| compound | system | theory | remark | ⁷⁵As isotropic hyperfine coupling constant a_iso [MHz] | b(⁷⁵As) (anisotropic hf term, A∥ = a + 2b) [MHz] |
|---|---|---|---|---|---|
| GaAs | Ga–H complex (Ga_As–H_i), charge 0, spin 1/2, about Cs symmetry, nucleus: As with 4 Ga at 2.43 to 2.46 Å, 3.87 Å from the atom with the most spin | DD-PBE0 on HSE06 geometries | the isotropic part lacks core polarization | 33.0 | 22.3 |